Computed values

Compound & Case & Theory & Remark & Result \\
\hline
hydroxylated monoclinic HfO2(001), with 7.6 bridging OH per nm² & Hf atom (in C9H24HfN3; bonded to 3 N, and to 3 O of the surface) of the adsorbed product of the step O-H* + Hf(NEtMe)4 → O-Hf(NEtMe)3* + HNEtMe, coverage 0.95 per nm² & HSE06 ΔSCF on r2SCAN+rVV10 geometries & not checked against measurements; the product may have lower forms; less sure for a transition metal in a compound & ΔBE(Hf 4f7/2) vs. Hf bonded to 4 N in Hf(NEtMe)4(g) 0.52 eV \\
(OH + H)/Si(100)-(2×1) (one pair per dimer, all OH on one side of the row) & Hf atom (bonded to 4 O, and to O of the surface) of intact adsorbed Hf(OMe)4, coverage 0.85 per nm² & PBEsol ΔSCF on r2SCAN+rVV10 geometries & not checked against measurements; less sure for a transition metal in a compound & core-level Hf 4f7/2 binding-energy shift (relative to Hf bonded to 4 O in gaseous Hf(OMe)4) -0.57 eV \\